compound & system & functional & remark & (+2/+1) charge transition level above the VBM of amorphous InGaZnO$_4$ [eV] & (+1/0) charge transition level above the VBM of amorphous InGaZnO$_4$ [eV] \\
\hline
an O vacancy near the interface of amorphous SiO2 on amorphous InGaZnO4 (model 2) & 5.7 Å into the amorphous SiO2 from interface 1 & HISS & one site in one model; a metastable level in HSE06; the same calculation in HSE06 missed its lab check & 3.36 & 0.85 \\